DFT results

1. S [#154]: rev-vdW-DF2 hole mass (harmonic mean over directions) 0.753 m_e
2. Al2CS [P3m1]: r2SCAN+D3(BJ) (remark: doubtful) hole mass (harmonic mean over directions) 0.548 m_e
3. Al3InN8SbY3 [#6]: PBE (remark: doubtful) hole mass (harmonic mean over directions) 1.546 m_e
4. wurtzite AlN [P63mc]: mBJ hole mass (harmonic mean over directions) 0.746 m_e
5. MoO8V2 [#8]: r2SCAN+rVV10 hole mass (harmonic mean over directions) 2.626 m_e
6. ordered Si0.5Ge0.5O2 [#20]: PBEsol hole mass (harmonic mean over directions) 2.578 m_e, energy of mixing from SiO2 and GeO2 in the P41212 structure 13.57 meV/atom
7. AlGaIn2O6 [#146]: PBE (remark: doubtful) hole mass (harmonic mean over directions) 2.014 m_e
8. NbSe8TaTl6 [#215]: PBE (remark: doubtful) hole mass (harmonic mean over directions) 0.770 m_e
9. AlLu3O6 [#148]: PBEsol hole mass (harmonic mean over directions) 1.983 m_e, shear modulus (Hill average) 76.63 GPa, Young's modulus (Hill average) 200.2 GPa, elastic constant C11 300.6 GPa, elastic constant C12 107.3 GPa, elastic constant C13 128.0 GPa
10. InN6Sc3Y2 [#6]: r²SCAN hole mass (harmonic mean over directions) 0.417 m_e, energy of mixing from YSc2N3 and YIn2N3 in the Cmcm structure 11.66 meV/atom
11. Al2GaO6Sc [#146]: WC hole mass (harmonic mean over directions) 1.661 m_e
12. MgSnPbBr6 [P312]: LDA hole mass (harmonic mean over directions) 0.527 m_e
13. GeMg2N4Si [#7]: PBE hole mass (harmonic mean over directions) 1.512 m_e
14. CdCl2 [P-4m2], sheet, 1 layer: PBE+D3(BJ) (remark: doubtful) hole mass (harmonic mean over directions) 1.721 m_e
15. WMoS2Se2 [Cm], sheet, 2 layers: PBE+D3(BJ) hole mass (harmonic mean over directions) 1.175 m_e
16. beta-GaSe [#194], two-dimensional (2D) nanosheet, 3 monolayers: LDA hole mass (harmonic mean over directions) 1.739 m_e